Computed values

- C13H12N2O5 [P-1, No. 2]: r²SCAN+rVV10 shifted to the HSE06 gap refractive index at 589 nm (at 49° from c) 1.67, refractive index at 589 nm (at 29° from a) 1.99, refractive index at 589 nm (at 27° from b) 2.35
- Ca2YGaTe5 [Cmc21, No. 36]: r²SCAN+rVV10 shifted to the HSE06 gap refractive index at 589 nm (along a) 3.34, refractive index at 589 nm (along b) 3.13, refractive index at 589 nm (along c) 3.29
- Sr3SbBO3 [P63/mmc, No. 194]: r²SCAN shifted to the HSE06 gap refractive index at 589 nm (across c) 2.41, refractive index at 589 nm (along c) 2.35
- SrZnNi(PO4)2 [P-1, No. 2]: r²SCAN+U shifted to the HSE06 gap refractive index at 589 nm (at 18° from b) 1.70, refractive index at 589 nm (at 16° from c) 1.72, refractive index at 589 nm (at 33° from a) 1.73
- C3H10CuO8 [P-1, No. 2]: r²SCAN+rVV10 shifted to the HSE06 gap refractive index at 589 nm (at 42° from c) 1.46, refractive index at 589 nm (at 47° from a) 1.59, refractive index at 589 nm (at 32° from b) 1.62
- Mg3HfTi2N6 [C2/m]: r²SCAN shifted to the HSE06 gap refractive index at 589 nm (perpendicular to the ab plane) 2.87, refractive index at 589 nm (along b) 3.34, refractive index at 589 nm (along a) 3.34
- Sr3MgV2O9 [P-3m1]: r²SCAN shifted to the HSE06 gap refractive index at 589 nm (across c) 2.55, refractive index at 589 nm (along c) 2.44
- LiMgAsO4 [Pnma]: r²SCAN shifted to the HSE06 gap refractive index at 589 nm (along a) 1.69, refractive index at 589 nm (along b) 1.68, refractive index at 589 nm (along c) 1.75
- T2-MgAl2C2 [P-3m1]: r²SCAN shifted to the HSE06 gap refractive index at 589 nm (across c) 2.68, refractive index at 589 nm (along c) 2.93
- Cs2ThI5Cl [I4mm, No. 107]: r²SCAN+rVV10 shifted to the HSE06 gap refractive index at 589 nm (across c) 2.03, refractive index at 589 nm (along c) 1.99
- LiAgIn2S4 [I-42m]: r²SCAN shifted to the HSE06 gap refractive index at 589 nm (across c) 2.50, refractive index at 589 nm (along c) 2.51
- BiGaZrO5 [C2/c, No. 15]: r²SCAN shifted to the HSE06 gap refractive index at 589 nm (at 20° from c) 2.21, refractive index at 589 nm (along b) 2.28, refractive index at 589 nm (at 43° from a) 2.30
- C18H11ClN2S [P-1, No. 2]: r²SCAN+rVV10 shifted to the HSE06 gap refractive index at 589 nm (at 21° from b) 1.73, refractive index at 589 nm (at 26° from c) 1.93, refractive index at 589 nm (at 41° from a) 2.17
- Sr2Y4Cu2Fe2O13 [C2/c]: r²SCAN+U shifted to the HSE06 gap refractive index at 589 nm (perpendicular to the bc plane) 2.04, refractive index at 589 nm (along c) 2.22, refractive index at 589 nm (along b) 2.24
- Tl2Cu2TeO6 [C2/m, No. 12]: r²SCAN shifted to the HSE06 gap refractive index at 589 nm (at 11° from c) 2.35, refractive index at 589 nm (at 12° from a) 2.44, refractive index at 589 nm (along b) 2.61
- Cs2Th2S5 [Cmce, No. 64]: r²SCAN+rVV10 shifted to the HSE06 gap refractive index at 589 nm (along a) 2.35, refractive index at 589 nm (along b) 2.61, refractive index at 589 nm (along c) 2.61
- C21H24O8S2 [P1, No. 1]: r²SCAN+rVV10 shifted to the HSE06 gap refractive index at 589 nm (at 14° from c) 1.66, refractive index at 589 nm (nearly perpendicular to the bc plane) 1.69, refractive index at 589 nm (at 15° from b) 1.80
- C11H17Br2InN4OS [P-1]: r²SCAN+rVV10 shifted to the HSE06 gap refractive index at 589 nm (at 27° from a) 1.67, refractive index at 589 nm (at 14° from b) 1.93, refractive index at 589 nm (at 32° from c) 2.53
- BaAg2GeS4 [I222, No. 23]: r²SCAN shifted to the HSE06 gap refractive index at 589 nm (along a) 2.60, refractive index at 589 nm (along b) 2.59, refractive index at 589 nm (along c) 2.44
- C14H16N10O8S2 [P-1, No. 2]: r²SCAN+rVV10 shifted to the HSE06 gap refractive index at 589 nm (at 40° from b) 1.55, refractive index at 589 nm (at 54° from c) 1.88, refractive index at 589 nm (at 26° from a) 2.02
- Na2FeTcF8 [Cmmm, No. 65]: r²SCAN+U shifted to the HSE06 gap refractive index at 589 nm (along a) 1.55, refractive index at 589 nm (along b) 1.50, refractive index at 589 nm (along c) 1.61
- SrPb2P2 [R-3m]: r²SCAN+rVV10 shifted to the HSE06 gap refractive index at 589 nm (across c) 4.40, refractive index at 589 nm (along c) 3.60
- Mn2IBrCl2 [R3m]: r²SCAN+U+rVV10 shifted to the HSE06 gap refractive index at 589 nm (across c) 2.04, refractive index at 589 nm (along c) 1.97
- Bi2SnS4 [C2/m]: r²SCAN+rVV10 shifted to the HSE06 gap refractive index at 589 nm (at 17° from a) 4.00, refractive index at 589 nm (at 42° from c) 4.26, refractive index at 589 nm (along b) 4.51